Simulation summary

compound, symmetry, case, method, remark, result
CoPS, Pmn21, "(010) surface, 13.1 Å film", HISS, doubtful, work function 5.36 eV
Al4Ni2Co (100), C2/m, 4.4 Å thick film, r2SCAN, -, density of electronic states g(E) within roughly 0.2 eV on either side of the Fermi level 0.416 states/eV per atom
KNa2Au3As2, R-3m, "neutral K vacancy, 32-atom cell, from the pure elements", HSE06, doubtful: it includes the strain energy of another functional's geometry, ΔEf 2.03 eV
Ga4TeSe2S, P3m1, "Sb dopant on a S site, on 1 of 4 sublattice sites", PET-OMat-S (machine-learned potential), doubtful: it includes the strain energy of another functional's geometry, energy of substitution 1.51 eV